{"formula": "silicon", "case": "Ni_Si, charge -2, spin 1, about C3v symmetry, nucleus: Si with 4 Si at 2.34 to 2.36 Å, 3.95 Å from the atom with the most spin, mean of 3 alike", "xc": "r2SCAN on HSE06 geometries", "Voronoi spin population of the atom [electrons]": 0.003}